Simulation summary

* HfPt2NiSi4 (Pm), neutral platinum vacancy (10-fold site), pure-element reservoirs, 32-atom supercell: DFT-HSE06 (remark: doubtful: it includes the strain energy of another functional's geometry) energy of formation 1.51 eV
* In2Al2NAs3 (Amm2), neutral As-on-N antisite, 32-atom cell, from the pure elements: DFT-r2SCAN energy of formation -0.92 eV
* AuAsS4 (P-1), neutral gold-on-sulfur antisite defect (site 3 of 4), pure-element reservoirs, 36-atom supercell: HSE06+D3(BJ) (remark: doubtful: it includes the strain energy of another functional's geometry) energy of formation 1.58 eV
* Rh2AgSe4 (I41/amd), neutral silver-on-rhodium antisite defect, pure-element reservoirs, 28-atom supercell: DFT-HSE06 (remark: doubtful: it includes the strain energy of another functional's geometry) energy of formation 2.54 eV
* Sc9HfAl2 (P4/mmm), neutral scandium-on-aluminum antisite defect, pure-element reservoirs, 24-atom supercell: DFT-r2SCAN energy of formation 1.65 eV
* LiCa2TcH6 (Fm-3m), neutral technetium-on-lithium antisite defect, pure-element reservoirs, 40-atom supercell: SevenNet-l3i5+D3(BJ) (machine-learned potential) energy of formation 3.15 eV
* Bi2Sb2STe5 (Cm), neutral antimony-on-tellurium antisite defect (site 5 of 5), pure-element reservoirs, 30-atom supercell: rev-vdW-DF2 energy of formation 0.62 eV
* Rb2KMnF6 (I4/m), neutral fluorine vacancy (4-fold site), pure-element reservoirs, 30-atom supercell: r2SCAN+rVV10 (remark: doubtful: it includes the strain energy of another functional's geometry) energy of formation 4.27 eV
* Hg4SSeTe2 (I-42m), neutral mercury-on-sulfur antisite defect, pure-element reservoirs, 32-atom supercell: DFT (LDA) (remark: doubtful: it includes the strain energy of another functional's geometry) energy of formation 1.53 eV
* Bi2AsTe (R-3m), neutral As-on-Bi antisite, 32-atom cell, from the pure elements: DFT (LDA) energy of formation 0.40 eV
* Ti5N2 (P-1), neutral titanium vacancy (site 2 of 3), N-rich environment, 28 atoms per supercell: DFT-r2SCAN energy of formation 1.79 eV
* BaScAuSe3 (P21/m), neutral Ba vacancy, 24-atom cell, from the pure elements: vdW-DF (remark: doubtful: it includes the strain energy of another functional's geometry) energy of formation 5.40 eV